DFT results

[r2SCAN+rVV10] K2MnVF6 (space group R-3): largest local moment = 4.19 μB, saturation magnetization = 0.17 T, FM stabilisation energy against the most favourable competing order = -14 meV per magnetic atom
[r2SCAN+rVV10] rubidium tetrachloroferrate(III) (RbFeCl₄) (space group No. 121): largest local moment = 3.79 μB, saturation magnetization = 0.30 T, FM stabilisation energy against the most favourable competing order = 1 meV per magnetic atom